Computed values

[DFT (PBEsol)] diffusion of C on interstitial sites along the (011) twin boundary in TiSi2 of C54 type, a shortest, c longest (remark: not checked against measurements): ΔE_seg (reference: same defect in bulk TiSi2, negative = segregation favored) = -0.18 eV
[RPBE] diffusion of the interstitial O along the coincidence interface of C54 TiSi2(001) with Ru(0001), matched at 1:3 surface cells, rotated by 29.9°, Ru strained by 2% and 1.4%, with a the shortest axis and c the longest (remark: the same calculation in r2SCAN missed its lab check; an idealized interface): ΔE_seg (reference: same defect in bulk TiSi2, negative = segregation favored) = -0.56 eV
[DFT (r2SCAN)] diffusion of the Si vacancy along the coincidence interface of C54 TiSi2(001) with Ta-terminated WC-type TaN(0001), surface cells 7:19, twist θ = 4.2°, ε(TaN) = -1.2% and -1.8%, a < b < c (remark: this method missed its lab check; an idealized interface; the host has moments that may be an artifact): ΔE_seg (reference: same defect in bulk TiSi2, negative = segregation favored) = -1.56 eV